DFT results

r2SCAN+rVV10 run on RaZrS3 (Pm-3m) finished: E_f = -2.13 eV per atom